PBE gives a two-dimensional (2D) nanosheet of SnMgI4Br2 (remark: doubtful: the cell and its end members may not have kept one structure) an energy of mixing from MgSnBr6 and MgSnI6 as such sheets of 2.371 meV/atom.